Simulation summary

crystal	symmetry	functional	calculated band gap [eV]
YGeCl5	C2/m	r²SCAN+D4	4.2